Within r²SCAN+U+rVV10, Br₄FeTl [Pnna, no. 52] is found to have a largest spin moment within a sphere of 3.89 μB, a mean spin splitting in the top 1 eV of filled states of 0.012 eV, a mean spin splitting in the bottom 1 eV of empty states of 0.003 eV and a best other order less best altermagnet of 0.4 meV per magnetic atom.
As₂NaPb₂Rb [P3m1, no. 156] was studied in r²SCAN+rVV10, where its nearest neighbours (Pb–As) equals 2.81 Å, its nearest neighbours (Na–As) equals 2.98 Å and its nearest neighbours (Rb–As) equals 3.33 Å.